Calculated properties

When a neutral Sb vacancy in Ga2SbAs in P-4m2 (32-atom cell, from the pure elements) is calculated with PBEsol (remark: doubtful), the E_f is 2.5 eV. When a free-standing 2D crystal of Se5Ta2 in Pmmn (1 layer) is calculated with PBE+D3(BJ), the valence band maximum below the vacuum level is 6.1 eV. We ran PBE on a N2TiZr(110) slab in P4/mmm (11.1 Å film) and found that its density of electronic states g(E) within roughly 0.2 eV on either side of the Fermi level is 0.425 states/eV per atom. We ran PBE on HfZn2Zr in Cmm2 and found that its density of electronic states g(E) within roughly 0.4 eV on either side of the Fermi level is 0.645 states/eV per atom.